Cr$_2$Ti$_2$HfN$_5$ (R3m), +2.4% isotropic strain within the (0001) plane by optB86b-vdW => net spin moment 0.52 μB per atom